Formula	Space group	Method	Formation energy referenced to the Pmm2 phases of Hf3Ti3Al2 and Hf3Ti3In2 [meV/atom]
orthorhombic Hf3Ti3AlIn	Pmm2, orthorhombic	PET-OMAD-S (machine-learned potential)	10.64